First-principles data

r²SCAN predicts that a self-supporting film (orientation (001), thickness 1.77 nm) of tetragonal niobium monoarsenide (I4₁md, tetragonal) (12-atomic-layer asymmetric slab, ordered N adsorption on the Nb-terminated top side at 8.3 × 10¹⁴ atoms/cm², 300 K, conduction along the high-conductance in-plane <100> axis) (remark: not checked against measurements) has a ballistic Landauer conductance per unit width at μ − EF = -0.2 eV of 9.04 G₀/nm, a ballistic Landauer conductance per unit width at μ − EF = -0.1 eV of 8.69 G₀/nm, a ballistic Landauer conductance per unit width at μ − EF = +0.1 eV of 5.39 G₀/nm and a ballistic Landauer conductance per unit width at μ − EF = +0.2 eV of 4.83 G₀/nm.
RPBE on rescaled r2SCAN geometries gives a self-supporting film (orientation (111), thickness 1.84 nm) of cubic cobalt disilicide (Fm3̄m, cubic) (atomic layers: 18, termination: Si on Co (both surfaces), as-cut outer layer spacing: 0.77 Å, adsorbate: F (ordered, top surface), coverage: 8.2 atoms/nm², temperature: 300 K, current direction: [101̄]) (remark: not checked against measurements; partly reconstructed from the ideal cut) a ballistic conductance divided by width (Gb/W) of 16.9 G₀/nm, a ballistic conductance normalised to cross-sectional area of 0.703 ×10¹⁵ S/m², a (G_bal/A)/(G_bal/A)_bulk of 0.898, a conductivity relative to bulk at the same constant relaxation time of 0.759 and a fraction of the adsorbate-free film's ballistic conductance along the same lattice direction of 0.883.
PBEsol + non-self-consistent spin-orbit coupling on rescaled r2SCAN geometries predicts that a free-standing 1.09 nm thick (110) film of Ir (Fm-3m) (8 atomic layers, with 9.5 H atoms/nm² adsorbed in an ordered layer on the top face, 300 K, current along [1-10]) (remark: not checked against measurements) has a ballistic Landauer conductance per unit width at μ − EF = -0.2 eV of 18.0 G₀/nm, a ballistic Landauer conductance per unit width at μ − EF = -0.1 eV of 19.8 G₀/nm, a ballistic Landauer conductance per unit width at μ − EF = +0.1 eV of 20.3 G₀/nm and a ballistic Landauer conductance per unit width at μ − EF = +0.2 eV of 19.6 G₀/nm.
PBEsol on rescaled r2SCAN geometries predicts that a free-standing 0.64 nm thick (110) film of IrAl (Pm-3m) (3 atomic layers, with 7.9 H atoms/nm² adsorbed in an ordered layer on the top face, 300 K, current along [001]) (remark: not checked against measurements) has a ballistic Landauer conductance per unit width at μ − EF = -0.2 eV of 7.80 G₀/nm, a ballistic Landauer conductance per unit width at μ − EF = -0.1 eV of 7.97 G₀/nm, a ballistic Landauer conductance per unit width at μ − EF = +0.1 eV of 6.59 G₀/nm and a ballistic Landauer conductance per unit width at μ − EF = +0.2 eV of 6.12 G₀/nm.